| compound | symmetry | system | theory | remark | result | measured |
|---|---|---|---|---|---|---|
| ZrCl$_2$ | P6$_3$/mmc | - | HSE06+D3 | - | E$_{form}$ -1.94 eV/atom | ZrCl2 (phase not stated): formation enthalpy -502 kJ/mol (298.15 K) |
| HfTa2C3 | Immm | - | r2SCAN meta-GGA | - | ratio of the second-largest to the largest principal plasma energy 0.95; flat-surface solar absorptance 39 %; visible light transmittance of a film 10 nm thick 57 %; −ε′/ε″ (633 nm) 0.73; R at 633 nm 55 %; reflectance contrast between polarisations at 633 nm 9 points | - |
| TcIn | I4/mmm | - | revTPSS | - | density 9.61 g/cm3; total density of states (TDOS) at E$_F$ 0.51 per eV per atom | - |
| FeCr(PO$_4$)$_2$ | P2$_1$/m | - | r²SCAN+U | - | modulus of elasticity in shear 61 GPa; elastic modulus 145 GPa | - |
| Na$_2$AuP | Cmcm | - | HSE06 hybrid DFT | - | calculated minimum vertical gap between the valence and conduction bands 0.81 eV | - |
| Li$_3$GaSiO$_5$ | Pna2$_1$ | - | HSE06 hybrid DFT | - | ε$_{inf}$ 2.69; wavenumber of the lowest optical phonon at the Γ point 71 cm^-1; frequency of the highest optical mode at the Γ point (LO–TO splitting included) 1087 cm^-1 | - |
| Sc$_2$AlN | C2/c | - | r2SCAN meta-GGA | without scattering by electrons; metallic, and in good metals electrons carry most of the heat; the lattice part leaves out scattering by electrons, so may be too high | κ$_{lat}$ along the a axis at 300 K from the phonon Boltzmann equation in r2SCAN 7.22 W/m·K; κ$_L$ along b at 300 K (r2SCAN, phonon BTE) 6.84 W/m·K; c-axis lattice thermal conductivity at 300 K from the Boltzmann transport equation with r2SCAN 4.86 W/m·K; r2SCAN-BTE orientationally averaged lattice thermal conductivity at 300 K in the isotopically pure limit 6.26 W/m·K; highest directional κ$_L$ at 300 K (r2SCAN) 7.22 W/m·K | - |
| Hf3Zn3C | Fd-3m | - | r2SCAN meta-GGA | - | cell volume per atom 15.6 Å³/atom | - |
| SnVO$_4$ | Cmmm | - | HSE06, on the structure from r²SCAN+U, of the electrons alone, at long wavelengths | - | double refraction 0.290; refractive index 2.303 | - |
| BeVS$_3$ | Cmc2$_1$ | - | r2SCAN meta-GGA | - | E$_{form}$ -0.79 eV/atom | - |
| α-MnMoO4-type CrVO$_4$ | C2/m | temperature: 300 | Boltzmann equation in PET-OMat, on a structure that the potential relaxed and DFT didn't | without scattering by spins | bb component of the lattice thermal conductivity tensor at 300 K (BTE with MLIP force constants) 6.97 W/m·K; κ$_{ph}$ ∥ c (300 K, BTE, ML potential) 7.84 W/m·K | - |
| CuGaGeTe$_4$ | I-4 | - | r²SCAN+rVV10 | - | modulus of elasticity in shear 24 GPa; elastic modulus 60 GPa | - |
| Sr$_2$La$_2$O$_5$ | Cmce | - | r2SCAN meta-GGA | - | density 6.17 g/cm3; E$_{compound}$ − E$_{competing}$ phases 60 meV per atom; crystal binding energy relative to isolated atoms 6.16 eV/atom | - |
| Cr2F5 | C2/c | - | r²SCAN+U+rVV10 | - | density 3.80 g/cm3; E$_{compound}$ − E$_{competing}$ phases 20 meV per atom | - |
| Cs4PaO5 | I4 | - | r2SCAN meta-GGA | - | cell volume per atom 24.9 Å³/atom | - |
| ZnAlAsS | R3m | - | Boltzmann equation in r²SCAN+rVV10 | - | Wigner coherence term as a fraction of the total lattice thermal conductivity at 300 K (r2SCAN, Boltzmann transport) 0.51 %; lattice thermal conductivity anisotropy ratio κ$_{max}$/κ$_{min}$ at 300 K (BTE, r2SCAN) 1.05; lattice thermal conductivity along the least conductive direction at 300 K (BTE, r2SCAN) 19.00 W/m·K; average relative linewidth ⟨Γ/ω⟩ at 300 K from the r2SCAN phonon Boltzmann equation 0.98 %; average lattice thermal conductivity at 300 K from the Boltzmann transport equation with r2SCAN 19.63 W/m·K | - |